- tetragonal Al₅Ag₃ (P4mm, no. 99), neutral Al-site vacancy (site 1 of 5), supercell size: 32 atoms, chemical potential limit: Al-rich: PBEsol (remark: doubtful) formation energy 0.82 eV
- PtPS (P213), (001) surface, 11.6 Å film: PBEsol EA 5.08 eV
- rhombohedral Ti₃Al₄C₆ (R3̄m, no. 166), neutral Al antisite on the Ti site (site 1 of 2), 52-site supercell, all Δμ = 0 relative to the elemental phases: HSE06 (remark: doubtful: it includes the strain energy of another functional's geometry) formation energy 3.53 eV
- Ti2Mo3Si4 (P21/c), In substituting for Si (next to 4 Mo, 1 Si and 4 Ti), 1 in 16: vdW-DF2 (remark: doubtful: it includes the strain energy of another functional's geometry) substitutional energy 1.90 eV
- CrB-type YGe, (100) facet, 4.2 Å thin film: PBEsol density of states N(E) averaged over approximately EF ± 0.2 eV 0.627 states/eV per atom
- VMoNi12InGa (I4mm): PET-OMat-S (machine-learned potential) G_Hill 84.46 GPa, Hill Young's modulus EH 220.3 GPa, largest normal-mode wavenumber at the simulation cell's Brillouin-zone center 281.6 cm^-1, alloy formation enthalpy from the I4/mmm parent compounds VMoNi₁₂In₂ and VMoNi₁₂Ga₂ 7.264 meV atom⁻¹, ν_VRH 0.304, aggregate compressional wave velocity VP 5.752 km/s
- tetragonal B₄PAsSb₂ (I4̄2m, no. 121), neutral B-site vacancy, 32-atom simulation cell: PBEsol (remark: doubtful) net μ_spin per cell 0.185 μ_B, maximum site-projected spin moment 0.017 μ_B
- trigonal Ga₈Mn₄MoTa₁₁C₈ (P3m1, no. 156): PBEsol unit-cell edge length a 6.117 angstrom, lattice parameter c 12.98 angstrom